- Nb6O3Si2C (C2): DFT (PBEsol) (remark: doubtful: the cell and its end members may not have kept one structure) energy of mixing from Nb2OC and Nb2OSi in the Imm2 structure 104.2 meV/atom